Calculated properties

[r2SCAN+rVV10] Cd1 Cs1 P1 in No. 63: net magnetization = 0.0 μ_B/atom
[r2SCAN, averaged at 300 K] O23 Si12 in No. 4: avg. mh* = 0.88 mₑ
[r2SCAN] B6 Co3 Gd2 in No. 65: mean atomic volume = 11 A^3/atom
[r2SCAN] Ac1 H1 O1 in No. 215: mean atomic volume = 18 A^3/atom
[vdW-DF-cx] MoNCl in C2/m: mean atomic volume = 16 A^3/atom
[an independent-particle absorption spectrum (r2SCAN, shifted to HSE06's gap)] Al1 H1 S2 in No. 9, gap: HSE06, wavelength: 589, thickness: 500: theoretical energy of the absorption threshold above the fundamental gap = 0.11 eV, spread in the absorption edge across light polarizations = 0.43 eV, α(589 nm) = 0.00 per μm, theoretical maximum solar cell efficiency for a film 500 nm thick = 0.0 %, real part of the complex refractive index at 589 nm = 2.08, refractive-index anisotropy at 589 nm = 0.129
[r2SCAN] KLiZnO2 in C2/m: conduction-band effective mass = 0.42 mₑ
[r2SCAN, of the electrons alone, at long wavelengths] Sc2Mo3O12 (scandium(III) molybdate) in No. 60: refractive index (RI) = 1.783, birefringence = 0.031